DFT results

compound & symmetry & lab value & theory & result \\
\hline
Pb3Se2Br2 & R-3m & Pb3Se2Br2 (cubic): density 7.707 g/cm³ (X-ray density) & HSE06+D3 & theoretical least direct gap 1.42 eV; density 7.34 g/cm³; energy above competing phases 33 meV/atom \\
MgZn2As2 & P-3m1 & - & HSE06 & theoretical least direct gap 1.48 eV; density 5.26 g/cm³ \\
Li2HgSnSe4 & I-42m & Li2HgSnSe4 (Pmn21): band gap 1.93 eV (single crystal) & HSE06 & theoretical least direct gap 1.78 eV \\
CsTaB2O6 & Cm & - & HSE06 & theoretical least direct gap 5.46 eV; density 4.88 g/cm³ \\
CsGaS2-mC16 & C2/c & - & r2SCAN+rVV10 & theoretical least direct gap 3.81 eV \\
CaO2 & I4/mmm & density 3.23 g/cm³ & HSE06 & theoretical least direct gap 5.03 eV; density 3.26 g/cm³; energy above competing phases 110 meV/atom \\
K4CdAs2 & R-3m & - & HSE06 & theoretical least direct gap 1.37 eV \\
NaLiV2O6 & C2/c & - & HSE06 & theoretical least direct gap 4.73 eV \\